Relaxed structures from a DFT study of Hf on Ga's site in GaAl3P4 (P-43m)

They can include metastable forms and reference structures, such as a clean host or a free molecule. Learned potentials proposed many of the starting structures, and made any amorphous part.

A periodic cell (Al18Ga5HfP24, net moment 1 μB), relaxed in DD-RSH-CAM:
48
Lattice="-5.4726 -5.4726 5.4726 -5.4726 5.4726 5.4726 -5.4726 0 -10.9453" pbc="T T T"
P -6.817 1.353 -6.864
Al -8.162 -2.689 -5.477
Ga -5.441 0.007 -5.489
Al -8.173 2.694 -5.478
P -6.813 -1.342 -4.102
P -9.564 1.365 -4.1
P -9.492 -4.002 -4.045
Al -2.754 0.003 -2.756
Al -10.939 -2.699 -2.713
Al -5.469 -2.73 -2.743
Al -8.201 0.005 -2.738
Al -10.938 2.698 -2.71
P -6.848 -4.082 -1.371
P -4.09 -1.383 -1.382
P -9.566 -1.348 -1.36
P -12.321 1.356 -1.354
P -6.845 1.384 -1.382
P -9.558 4.093 -1.388
Al -8.207 -2.721 -0.004
Ga -10.944 0 0.018
Ga -5.469 0.002 -0.03
Al -8.208 2.736 -0.004
P -6.847 -1.346 1.349
P -4.094 1.358 1.346
P -9.569 -4.081 1.362
P -12.324 -1.381 1.373
P -9.571 1.384 1.374
P -6.856 4.095 1.377
Al -10.948 -2.73 2.733
Al -5.475 -2.697 2.703
Al -13.662 0.003 2.745
Al -8.214 0.005 2.729
Al -2.746 0.002 2.739
Al -5.479 2.7 2.702
P -6.925 -4 4.032
P -4.037 4.002 4.038
P -4.097 -1.368 4.097
P -9.6 -1.343 4.092
P -6.851 1.364 4.093
Hf -5.476 -5.462 5.47
Al -8.252 -2.687 5.469
Ga -10.973 0.006 5.476
Ga -5.471 -0.003 5.468
Al -8.243 2.692 5.471
P -6.845 -1.366 6.841
P -9.6 1.351 6.857
P -6.91 3.999 6.904
Al -8.198 0.002 8.199

A periodic cell (Al18Ga5HfP24, charge -3), relaxed in DD-RSH-CAM with forces of up to 0.12 eV/Å left:
48
Lattice="-5.4726 -5.4726 5.4726 -5.4726 5.4726 5.4726 -5.4726 0 -10.9453" pbc="T T T"
Hf -5.666 -0.021 -10.743
P -6.853 1.401 -6.841
Al -8.174 -2.724 -5.514
Ga -5.476 0.033 -5.488
Al -8.232 2.8 -5.495
P -9.451 -4.059 -4.068
P -6.831 -1.352 -4.115
P -9.548 1.362 -4.136
Al -10.943 -2.773 -2.782
Al -8.213 0.001 -2.753
Al -2.749 -0.001 -2.774
Al -5.478 -2.726 -2.741
Al -13.652 -0.018 -2.745
Al -10.884 2.667 -2.712
P -6.841 -4.074 -1.355
P -9.583 -1.373 -1.392
P -4.099 -1.364 -1.377
P -12.289 1.33 -1.355
P -6.852 1.391 -1.387
P -9.568 4.107 -1.371
Al -8.207 -2.703 -0.006
Ga -10.918 -0.016 0.019
Ga -5.477 0.028 -0.012
Al -8.209 2.731 0
P -9.586 -4.073 1.354
P -12.31 -1.372 1.381
P -6.833 -1.352 1.361
P -9.57 1.386 1.389
P -4.127 1.405 1.369
P -6.857 4.109 1.356
Al -10.934 -2.717 2.737
Al -5.429 -2.728 2.702
Al -13.647 -0.006 2.744
Al -8.193 0.008 2.738
Al -2.723 0.077 2.701
Al -5.47 2.798 2.757
P -6.87 -4.069 3.977
P -9.556 -1.367 4.11
P -4.072 -1.35 4.072
P -6.816 1.363 4.086
Al -8.24 2.667 5.418
Al -8.17 -2.782 5.46
Ga -10.951 0 5.457
Ga -5.46 -0.039 5.462
P -6.836 -1.393 6.827
P -9.574 1.328 6.837
P -7.019 3.886 7.016
P -9.579 -1.284 9.569

A periodic cell (Al18Ga5HfP24, charge -2, net moment 3 μB), relaxed in DD-RSH-CAM with forces of up to 0.15 eV/Å left:
48
Lattice="-5.4726 -5.4726 5.4726 -5.4726 5.4726 5.4726 -5.4726 0 -10.9453" pbc="T T T"
P -6.833 1.35 -6.858
Al -8.191 -2.728 -5.479
Ga -5.452 0.014 -5.485
Al -8.187 2.721 -5.483
P -6.829 -1.346 -4.116
P -9.569 1.373 -4.11
P -9.487 -4.027 -4.022
Al -8.211 0.008 -2.75
Al -10.942 -2.724 -2.727
Al -5.484 -2.725 -2.74
Al -13.665 0 -2.735
Al -2.747 -0.004 -2.749
Al -10.941 2.718 -2.724
P -6.85 -4.084 -1.365
P -4.097 -1.382 -1.382
P -9.573 -1.347 -1.363
P -12.303 1.349 -1.352
P -6.846 1.388 -1.391
P -9.564 4.094 -1.375
Al -8.203 -2.71 0
Ga -10.936 -0.001 0.025
Ga -5.472 0.006 -0.033
Al -8.208 2.732 -0.003
P -9.569 -4.085 1.355
P -12.314 -1.38 1.379
P -6.829 -1.344 1.357
P -9.571 1.389 1.386
P -4.111 1.355 1.354
P -6.856 4.096 1.37
Al -10.931 -2.727 2.733
Al -5.465 -2.729 2.719
Al -13.671 -0.006 2.743
Al -8.2 0.009 2.738
Al -2.747 0.001 2.729
Al -5.477 2.723 2.722
P -6.928 -4.024 4.014
P -4.099 -1.37 4.098
P -9.588 -1.342 4.104
P -6.846 1.371 4.106
Hf -5.477 -5.468 5.474
Al -8.23 -2.725 5.467
Ga -10.968 0.01 5.474
Ga -5.471 -0.02 5.47
Al -8.229 2.717 5.48
P -6.845 -1.374 6.838
P -9.585 1.341 6.849
P -6.918 4.02 6.918
P -9.496 -1.445 9.495
